First-principles data

[RPBE//rev-vdW-DF2] the reaction (CH3)2NNH2* → CH3N(CH2)NH2* + H* on Mo(110) precovered with 1.8 CH2CHCHCH2 per nm², 1.12 nm² cell (remark: any barrier to entering the layer is left out): energy of the transition state relative to the gas-phase reactant = 0.38 eV